DFT results

With r2SCAN+rVV10, we obtain for Ca2La2MgTi3O12 (P1, No. 1) an E_form of -3.56 eV/atom.
Calculations on PtSiSb (Pbca) with r2SCAN meta-GGA yield an E_form of -0.52 eV/atom.
With r2SCAN+rVV10, we obtain for α-Mg2V2O7 an E_form of -2.82 eV/atom. Experimentally, Mg2V2O7 (phase not stated) has a formation enthalpy of -2842.2 kJ/mol (298 K).
Calculations on the corundum-type Mg4Nb2O9 (10-14) surface with r2SCAN meta-GGA yield an E_surf of 1.29 J/m^2.
Calculations on the LiYB (010) surface (Cmcm, No. 63) with r2SCAN meta-GGA yield an E_surf of 0.60 J/m^2.
With r2SCAN meta-GGA, we obtain for FeB-type MnB (Pnma, No. 62) an intermediate-to-maximum principal plasma frequency ratio of 1, an integrated solar absorptance A_sol of an optically flat surface of 42 %, a light transmittance τ_v of a layer of thickness 10 nm under daylight illumination of 19 %, a LSPR quality factor −ε′/ε″ (λ = 633 nm) of 0.00, an optical reflectance for 633 nm light of 59 % and a 633 nm reflectivity contrast between light polarizations of 13 points.
With Boltzmann equation in r2SCAN+rVV10, we obtain for MgGeAs2 (I-42d, No. 122) a proportion of κ_L due to wave-like phonon tunnelling at 300 K (Boltzmann equation, r2SCAN) of 1.00 %, a max/min LTC anisotropy at 300 K (DFT-r2SCAN + BTE) of 1.12, a minimum principal component of κ_ph(300 K) from the BTE at the r²SCAN level of 14.29 W/m·K, a mean phonon Γ/ω at 300 K (r2SCAN BTE) of 0.60 % and an isotropically averaged lattice contribution to the thermal conductivity at 300 K (vdW-corrected r2SCAN) of 14.8 W/m·K.
With r2SCAN, of the electrons alone, at long wavelengths, we obtain for Cs2Th2S5 (Cmce, No. 64) a RI of 2.321 and a refractive index anisotropy (Δn) of 0.398.